- monoclinic Sr₆TiRu₂O₁₂ (C2/m): r2SCAN distance to the next valence band of its spin 0.01 eV
- La2CoGaO6 (R-3): r2SCAN+U formation energy -2.80 eV/atom